## bare MgO(100), surface Mg atom (bonded to H and 5 O; level with the adsorbate-free surface's top heavy atom; one of 2 alike) beside intact adsorbed SiH3(NiPr2), coverage 0.71 per nm²
PBEsol ΔSCF on r²SCAN+rVV10 geometries results
remark: its lab check passed, but had no case like this; its calibration, in a metal, may not carry over
core-level Mg 2p3/2 binding energy (from the vacuum level of the adsorbate-free surface, calibrated to one measured line): 53.43 eV

## α-cristobalite SiO$_2$(101) slab with single (Q3) silanols at a coverage of 4.9 nm⁻², Mg atom (in C5H5Mg; bonded to 5 C, and to 2 O of the surface) of the adsorbed product of the step O-H* + MgCp2 → O-Mg(C5H5)* + CpH, coverage = 0.61/nm2
PBEsol ΔSCF on r²SCAN+rVV10 geometries results
remark: its lab check passed, but had no case like this; its calibration, in a metal, may not carry over; the product may have lower forms
core-level Mg 2p3/2 binding energy (from the vacuum level of the adsorbate-free surface, calibrated to one measured line): 56.31 eV